Zn on Cu sites at the (211) twin boundary in θ-CuAl2, solute swapped for a Cu atom 0.5 Å from the plane of the boundary, one per 0.74 nm² of boundary area by r2SCAN (remark: not checked against measurements) → segregation energy from substitutional solution in the CuAl2 bulk (negative when the solute is bound) 0.03 eV
Ag substituting for Al at the coincidence interface of Al-terminated θ-CuAl2(001) with two sheets of graphene, one solute atom per 1.08 nm², matched at 3:20 surface cells, rotated by 15°, graphene strained by 3.5% and -0.4% by RPBE+D4 (remark: not checked against measurements; an idealized interface, with no sites tried inside the graphene; its dispersion energy is unsure; its electronic state is unsure) → solute segregation energy to the energetically preferred site from a substitutional site in bulk CuAl2 (negative if bound) -0.44 eV
Al-terminated θ-CuAl2(001)/O-terminated α-quartz SiO2(0001) coincidence interface with Ni on the Cu site, substitution at the most compressed Cu site, coverage one solute per 1.08 nm², 3 and 5 surface cells matched, relative rotation 15°, SiO2 strained 3.5% and -0.4% by r2SCAN (remark: not checked against measurements; an idealized interface, with no sites tried inside the SiO2; the partner has distorted) → segregation energy from substitutional solution in the CuAl2 bulk (negative when the solute is bound) -0.22 eV
Mn substituting for Cu at the coincidence interface of Al-terminated θ-CuAl2(001) with Ti(0001), 1.08 nm² of interface per solute atom, supercell with 3:15 surface cells, rotation angle 15°, in-plane strains in Ti of 0.1% and -3.6% by RPBE (remark: not checked against measurements; an idealized interface, with no sites tried inside the Ti; the partner has distorted; the interface was relaxed in a higher electronic state) → solute segregation energy to the energetically preferred site from a substitutional site in bulk CuAl2 (negative if bound) -0.05 eV
substitutional Ag (for Cu) at the Al-terminated θ-CuAl2 (001) ‖ TiN (001) coincidence-site interface, A = 0.72 nm² per solute, coincidence lattice of 1:4 surface meshes, azimuthal rotation 0°, TiN strained by 0.3% and 0.3% by r2SCAN (remark: not checked against measurements; an idealized interface, with no sites tried inside the TiN) → solute segregation energy to the energetically preferred site from a substitutional site in bulk CuAl2 (negative if bound) -0.25 eV